| crystal | case | method | remark | result |
|---|---|---|---|---|
| gaseous YI | name: yttrium monoiodide | r2SCAN-D4//ωB97X-D3(BJ) | not checked against measurements | vertical ionization energy 5.95 eV; adiabatic ionization energy 5.98 eV; adiabatic electron affinity 1.25 eV |
| gaseous Mo(tBu)Cl5 | name: (tert-butyl)pentachloromolybdenum | ωB97M-V//ωB97X-D3(BJ) | not checked against measurements; the neutral has a lower form | vertical ionization energy 9.36 eV; adiabatic ionization energy (the cation is rearranged) 6.11 eV; vertical electron affinity 3.98 eV |
| gaseous MgMe2 | name: dimethylmagnesium | CCSD(T)//ωB97X-D3(BJ) | not checked against measurements | vertical ionization energy 8.80 eV; adiabatic ionization energy 8.34 eV |
| gaseous Te(tBu) | name: (tert-butyl)tellurium | CCSD(T)//ωB97X-D3(BJ) | not checked against measurements | vertical ionization energy 8.01 eV; adiabatic ionization energy 7.97 eV; vertical electron affinity 1.77 eV; adiabatic electron affinity 1.83 eV; anion vertical detachment energy 1.84 eV |
| gaseous VBr | name: vanadium monobromide | r2SCAN-D4//ωB97X-D3(BJ) | not checked against measurements; an electronic state is unsure; not a one-electron transition, so may not be a spectrum's first strong band | vertical ionization energy 7.51 eV |
| gaseous HfCl3(OMe) | name: trichloro(methoxo)hafnium | ωB97M-V//ωB97X-D3(BJ) | not checked against measurements | vertical ionization energy 11.33 eV; adiabatic ionization energy 10.61 eV; adiabatic electron affinity 0.62 eV; anion vertical detachment energy 2.09 eV |
| gaseous MoO2 | name: molybdenum dioxide | B2GP-PLYP-D3(BJ)//ωB97X-D3(BJ) | not checked against measurements; spin-contaminated | vertical ionization energy 9.39 eV |
| gaseous Si(vinyl)Cl3 | name: trichloro(vinyl)silane | ωB97M-V//ωB97X-D3(BJ) | not checked against measurements | vertical ionization energy 10.78 eV; adiabatic ionization energy 10.10 eV; adiabatic electron affinity 0.31 eV; anion vertical detachment energy 2.44 eV |
| gaseous InMe(dmae) | name: (2-dimethylaminoethoxo)(methyl)indium | PBE0-D3(BJ)//ωB97X-D3(BJ) | not checked against measurements | vertical ionization energy 6.48 eV; adiabatic ionization energy 5.46 eV; vertical electron affinity 0.65 eV; adiabatic electron affinity 1.24 eV; anion vertical detachment energy 1.63 eV |
| gaseous SeO2Br2 | name: dibromodioxoselenium | r2SCAN-D4//ωB97X-D3(BJ) | not checked against measurements | vertical ionization energy 10.98 eV; vertical electron affinity 2.52 eV; adiabatic electron affinity 3.94 eV; anion vertical detachment energy 4.52 eV |
| gaseous CCl2BrI | name: bromodichloroiodomethane | PBE0-D3(BJ)//ωB97X-D3(BJ) | - | vertical ionization energy 9.52 eV |
| gaseous HfCl3(NSi2H6) | name: trichloro(disilylamido)hafnium | PBE0-D3(BJ)//ωB97X-D3(BJ) | not checked against measurements | vertical ionization energy 9.97 eV; adiabatic ionization energy 9.36 eV; vertical electron affinity 0.29 eV; adiabatic electron affinity 0.95 eV; anion vertical detachment energy 2.26 eV |